DFT results

crystal	system	functional	remark	triplet energy relative to the singlet [eV]
Pca2_1 Hf0.5Zr0.5O2 (101) slab in vacuum (16 cation layers)	c-axis polarization, alternating hafnium and zirconium planes, uncovered surfaces	r2SCAN+rVV10	not checked against measurements; only metastable; rough; far above the gap, so probably not the lowest triplet	4.3